First-principles data

| crystal | space group | case | method | remark | result |
|---|---|---|---|---|---|
| AlTa (10-10) | R-3m, rhombohedral | 4.2 Å film | DFT (PBE) | - | mean NN distance 2.700 Å; film thickness (nucleus to nucleus) 2.514 Å; min. internuclear distance 2.612 Å |
| TiNiSi2 | Pmn21 | (100) surface, 7.6 Å film | DFT (PBE) | - | mean NN distance 2.403 Å; film thickness (nucleus to nucleus) 5.987 Å; min. internuclear distance 2.315 Å |
| Ti2S2Se | P-3m1, trigonal | nanosheet, 1 layer | PBE+D3(BJ) | - | mean NN distance 2.338 Å; distance between the outermost atomic planes 6.747 Å; a 3.631 Å |
| Al2O3 (aluminum(III) oxide) | R3m, rhombohedral | (11-20) slab, 10.6 Å film | DFT (PBE) | - | mean NN distance 1.821 Å; film thickness (nucleus to nucleus) 10.28 Å; min. internuclear distance 1.711 Å |
| ThGe2 (thorium digermanide) | Cmmm, orthorhombic | (100) slab, 8.0 Å film | r2SCAN meta-GGA | - | mean NN distance 2.734 Å; film thickness (nucleus to nucleus) 6.328 Å; min. internuclear distance 2.472 Å |
| Sc3CoC4 | Immm | (100) surface, 5.1 Å film | DFT (PBEsol) | - | mean NN distance 1.815 Å; film thickness (nucleus to nucleus) 3.332 Å; min. internuclear distance 1.353 Å |
| AuO2 (gold dioxide) | - | thin (001)-oriented layer, about 7 Å thick, with Cu for the outermost Au | DFT (PBEsol) | - | mean NN distance 1.967 Å; distance between the outermost atomic planes 4.934 Å; nearest-neighbour separation between a substitutional atom and the host film 1.884 Å |
| V (vanadium metal) | - | thin (110)-oriented layer, about 11 Å thick, with W for the outermost V | DFT (PBE) | - | mean NN distance 2.590 Å; distance between the outermost atomic planes 8.618 Å; nearest-neighbour separation between a substitutional atom and the host film 2.665 Å |
| AlGa2P2Sb (11-20) | P3m1, trigonal | 6.1 Å film | DFT (PBE) | - | mean NN distance 2.417 Å; film thickness (nucleus to nucleus) 5.021 Å; min. internuclear distance 2.335 Å |
| C11b AlCr2 (110) | - | 8.4 Å film | DFT (PBE) | doubtful | mean NN distance 2.356 Å; film thickness (nucleus to nucleus) 6.699 Å; min. internuclear distance 2.224 Å |
| B2 ZrRu (110) | Pm-3m, cubic | 9.1 Å film | DFT (PBEsol) | - | mean NN distance 2.722 Å; film thickness (nucleus to nucleus) 6.905 Å; min. internuclear distance 2.645 Å |
| SnMgAs2 (11-20) | R3m, rhombohedral | 8.7 Å film | DFT (PBE) | - | mean NN distance 2.580 Å; film thickness (nucleus to nucleus) 7.432 Å; min. internuclear distance 2.513 Å |
| FeB-type manganese monoboride (001) | Pnma, orthorhombic | 8.2 Å film | DFT (PBE) | - | mean NN distance 1.935 Å; film thickness (nucleus to nucleus) 7.002 Å; min. internuclear distance 1.697 Å |
| monoclinic AlGaO3 (001) | C2/m, monoclinic | 22.0 Å film | DFT-LDA | - | mean NN distance 1.830 Å; film thickness (nucleus to nucleus) 20.67 Å; min. internuclear distance 1.800 Å |
| CoGe2 (cobalt digermanide) | P-3m1, trigonal | (10-10) slab, 13.1 Å film | DFT (PBE) | - | mean NN distance 2.316 Å; film thickness (nucleus to nucleus) 11.63 Å; min. internuclear distance 2.256 Å |
| Ni2FeMn (110) | Pmmm, orthorhombic | 4.0 Å film | DFT (PBEsol) | not the ground state | mean NN distance 2.360 Å; film thickness (nucleus to nucleus) 2.524 Å; min. internuclear distance 2.329 Å |
| LaCu2 | P6/mmm | (10-11) surface, 13.2 Å film | DFT (PBEsol) | - | mean NN distance 2.623 Å; film thickness (nucleus to nucleus) 11.02 Å; min. internuclear distance 2.410 Å |
| Ga2Al3PSb4 | R3m | (11-20) surface, 6.4 Å film | r2SCAN meta-GGA | - | mean NN distance 2.561 Å; film thickness (nucleus to nucleus) 4.929 Å; min. internuclear distance 2.312 Å |
| marcasite-type nickel diarsenide (100) | - | 9.3 Å film | DFT-LDA | - | mean NN distance 2.261 Å; film thickness (nucleus to nucleus) 8.764 Å; min. internuclear distance 2.218 Å |
| TaRuN | P4/nmm | (100) surface, 7.6 Å film | DFT (PBE) | - | mean NN distance 2.125 Å; film thickness (nucleus to nucleus) 6.091 Å; min. internuclear distance 1.955 Å |
| Co2EuSi2 (101) | I4/mmm, tetragonal | 3.6 Å film | DFT (PBE) | - | mean NN distance 2.353 Å; film thickness (nucleus to nucleus) 2.959 Å; min. internuclear distance 2.166 Å |
| half-Heusler LiInSn | F-43m | (110) surface, 9.4 Å film | DFT (PBEsol) | - | mean NN distance 2.865 Å; film thickness (nucleus to nucleus) 7.670 Å; min. internuclear distance 2.839 Å |
| CuSnS2 | P4mm, tetragonal | nanosheet, 3 layers | rev-vdW-DF2 | - | mean NN distance 2.423 Å; distance between the outermost atomic planes 9.682 Å; average interlayer spacing 3.983 Å |
| InBP2 (11-20) | R3m, rhombohedral | 5.4 Å film | DFT (PBEsol) | - | mean NN distance 2.071 Å; film thickness (nucleus to nucleus) 4.342 Å; min. internuclear distance 1.902 Å |
| Mg2CdZn2S5 | R3m | (11-20) surface, 7.9 Å film | DFT (PBEsol) | - | mean NN distance 2.329 Å; film thickness (nucleus to nucleus) 6.511 Å; min. internuclear distance 2.241 Å |
| CdPd2La2 (101) | P4/mbm, tetragonal | 5.3 Å film | DFT (PBEsol) | - | mean NN distance 2.761 Å; film thickness (nucleus to nucleus) 4.054 Å; min. internuclear distance 2.716 Å |
| WMoS4 | Pm | sheet, 1 layer | PBE+D3(BJ) | - | mean NN distance 2.405 Å; distance between the outermost atomic planes 3.143 Å; a 3.156 Å; unit-cell parameter b 5.468 Å |
| ZnNiLaSi (100) | Cmmm, orthorhombic | 6.2 Å film | DFT (PBE) | - | mean NN distance 2.559 Å; film thickness (nucleus to nucleus) 4.532 Å; min. internuclear distance 2.310 Å |
| Al3Se2S | - | nanosheet | r2SCAN meta-GGA | - | mean NN distance 2.390 Å; distance between the outermost atomic planes 4.929 Å; a 3.694 Å; unit-cell parameter b 19.17 Å; Al–neighbour distance averaged over the 4 closest atoms 2.448 Å |
| ordered Sc0.75In0.25N (110) | P4/mmm, tetragonal | 6.8 Å film | DFT (PBEsol) | - | mean NN distance 2.195 Å; film thickness (nucleus to nucleus) 4.616 Å; min. internuclear distance 2.151 Å |
| In3PSb2 | Imm2 | (010) surface, 13.4 Å film | DFT (PBEsol) | - | mean NN distance 2.636 Å; film thickness (nucleus to nucleus) 11.68 Å; min. internuclear distance 2.524 Å |
| TiSi2O6 (001) | C2/c, monoclinic | 5.0 Å film | DFT (PBE) | - | mean NN distance 1.659 Å; film thickness (nucleus to nucleus) 6.168 Å; min. internuclear distance 1.544 Å |